Simulation summary

Eu2PBr in R-3m by r2SCAN+U => Weiss constant θ -12 K
Ca3O6Pt in R-3 by HSE06 => largest unsigned sphere-projected magnetic moment among platinum sites 0.81 μ_B, largest unsigned sphere-projected magnetic moment among oxygen sites 0.18 μ_B
HgSbTe3Tl in Cmc21 by r2SCAN+rVV10 => EFG asymmetry (Tl) 0.04, Hg-site V_zz -11.2 ×10²¹ V/m², EFG asymmetry (Hg) 0.86, magnitude of the Hg quadrupole coupling constant 104 MHz, Hg NQR frequency ν_NQR (highest line) 58.3 MHz
PtTa3V8 in R3m by r²SCAN => Pt-site V_zz 3.02 ×10²¹ V/m², EFG asymmetry (Pt) 0.00
AlFe4Si2V in R-3m, conduction electrons by HSE06 with spin–orbit coupling => peak relaxation-time-normalized power factor at room temperature 21 ×10¹⁰ W/(m K² s), peak relaxation-time-normalized power factor at 600 K 37 ×10¹⁰ W/(m K² s), peak relaxation-time-normalized power factor at 900 K 40 ×10¹⁰ W/(m K² s)
BaTaF7 in Pa-3, La on Ba's site, site 4b at 0.5 0.5 0.5, in the growth that favours it most by r2SCAN with HSE06 band edges (remark: further charges may be stable) => formation energy E_f of the defect with charge +1 for a Fermi level at the top of the valence band -5.94 eV
CoK2O12Te3 in R-3m by r²SCAN => volume per atom 13.7 Å3/atom
AlFeIrTi in F-43m by r²SCAN => electron polaron mass 0.78 m_0
Se-In-Sb glass (17 at.% In and 13 at.% Sb, balance Se) by r2SCAN with HSE06's shift => calculated Tauc band gap 1.449 eV, n at 1550 nm 2.900
BiMg2MnO6 in R3 by r2SCAN with spin–orbit coupling => orbital magnetic moment of manganese with spins along c -0.016 μ_B, orbital magnetic moment of manganese with spins along the a axis -0.017 μ_B
B4LaO12Y3 in R32, conduction electrons by HSE06 with spin–orbit coupling => Seebeck coefficient S at T = 600 K and doping concentration 1e+18 cm⁻³ -506 μV/K, Seebeck coefficient S at T = 600 K and doping concentration 1e+19 cm⁻³ -310 μV/K, Seebeck coefficient S at T = 600 K and doping concentration 1e+20 cm⁻³ -135 μV/K, Seebeck coefficient S at T = 600 K and doping concentration 1e+21 cm⁻³ -75 μV/K
antiperovskite Co3NPd by r²SCAN => bulk-to-shear modulus ratio 2.79